First-principles data

formula & symmetry & system & method & remark & substitution energy [eV] \\
\hline
La5Rh2Bi & Fmmm, orthorhombic & antimony substitutional on bismuth (SbBi), 1 in 4 & WC & doubtful: it includes the strain energy of another functional's geometry & -0.47 \\